Calculated properties

Compound  Symmetry  Case  Theory  Remark  net magnetic moment μ [μB/atom]
Ni3In  P63/mmc  -2.4% uniaxial strain along [1-100]  hybrid DFT (HSE06)  doubtful: the cell isn't fully relaxed  0.62